Computed values

When TaGaBa4O8 (Cmmm) is calculated with r2SCAN, the C11 is 192 GPa, the C12 is 79.7 GPa, the C13 is 38.6 GPa, the C22 is 188 GPa, the C23 is 76.8 GPa and the C33 is 193 GPa. When europium(II) orthosilicate (P2_1/c) is calculated with r2SCAN, the electron effective mass is 0.49 m_0. We ran r²SCAN shifted to the HSE06 gap on AcO2H (P2_1) and found that its direct optical absorption onset E_onset at 1 μm⁻¹ is 5.33 eV, its computed absorption onset energy minus bandgap is 0.33 eV, its direct optical absorption onset E_onset at 10 μm⁻¹ is 6.46 eV, its direct optical absorption coefficient α at λ = 589 nm is 0.00 per μm and its ideal solar conversion efficiency of a 0.5 micron thick PV cell without phonon-assisted absorption is 0.0 %. We ran r2SCAN on CoZr4C2 (Cmcm) and found that its ωp is 2.25 eV, its √⟨v_F²⟩ is 2.85 ×10⁵ m/s, its ρ0λ product is 30.9 ×10⁻¹⁶ Ω m², its minimum plasma frequency is 1.45 eV, its largest principal value of ωp is 3.21 eV and its ρλ along the most favorable axis is 17.0 ×10⁻¹⁶ Ω m². When Zn3V4Ta2N3 (C2/c) is calculated with r2SCAN, the tantalum electric field gradient (Vzz) is 5.06 ×10²¹ V/m², the asymmetry parameter of the electric field gradient at Ta is 0.15, the magnitude of the Ta quadrupole coupling constant is 388 MHz and the frequency of the uppermost Ta NQR line is 83.0 MHz. When 119Sn Mössbauer spectroscopy of Sn2MgLa (I-42m) is calculated with r2SCAN, the mean IS (vs. CaSnO3 or SnO2) is 2.10 mm/s. When Pd5Te6 (C2/m) is calculated with r2SCAN, the shortest Pd–Te bond length is 2.66 angstrom. When Ga8Cu2Co3 (Cmmm) is calculated with r2SCAN, the wavelength of the reflectance dip is 630 nm and the reflectivity at the bottom of the spectral dip is 48 %. We ran r2SCAN on silver fluosilicate (C2/m) and found that its shear modulus is 5.8 GPa, its Young's modulus (Y) is 16.2 GPa, its Poisson's ratio is 0.40, its D_calc is 5.09 g cm⁻³, its bulk modulus under hydrostatic loading is 24.1 GPa and its Ranganathan–Ostoja-Starzewski anisotropy index is 2.0. We ran r2SCAN on Zn11MnY (C2/m) and found that its normalized volume derivative of the magnetic moment, (V/M)(dM/dV) is 0.51 and its bulk modulus under hydrostatic loading is 91.9 GPa. When cubic dirubidium telluride is calculated with r²SCAN+rVV10, the E_f is -1.19 eV atom⁻¹. When Sc4AsSe3 (I4/mmm) is calculated with r2SCAN, the σ_abs/V for a small spherical nanoparticle in water at λ = 400–700 nm is 16 μm²/μm³ and the σ_abs/V for a small spherical nanoparticle in water at λ = 700–1350 nm is 23 μm²/μm³. We ran r²SCAN+rVV10 on ScRbSiSe4 (P2_1/m) and found that its m*h,b is 0.37 m_0, its hole effective mass at 6° from the a* axis is 8.6 m_0 and its m* of holes at 6° from the c-axis is 13 m_0. When KCa2(HPO4)(H2PO4)3·2H2O (P1) is calculated with r2SCAN, the potassium electric field gradient (Vzz) is 2.44 ×10²¹ V/m², the asymmetry parameter of the electric field gradient at K is 0.36, the magnitude of the K quadrupole coupling constant is 3.56 MHz and the frequency of the uppermost K NQR line is 1.82 MHz. When Mo8V3 (C2/m) is calculated with r2SCAN, the worst-axis ρ0λ is 9.00 ×10⁻¹⁶ Ω m². When La3AgAl3Ge2 (P-62m) is calculated with r2SCAN, the 3p orbital population per Al atom (occupied states) is 2.1, the DOS-weighted average of E − EF over occupied Al 3p states is -2.78 eV, the 4s orbital population per Ge atom (occupied states) is 1.3, the DOS-weighted average of E − EF over occupied Ge 4s states is -8.38 eV, the 4p orbital population per Ge atom (occupied states) is 2.8 and the DOS-weighted average of E − EF over occupied Ge 4p states is -2.31 eV.